r2SCAN, with a core hole predicts that CsFeMoO5 in Pnma (element: O) has a mean O 1s core-level binding energy from core-hole calculations of 529.02 eV and a range of O 1s core-level binding energies across sites of 0.99 eV.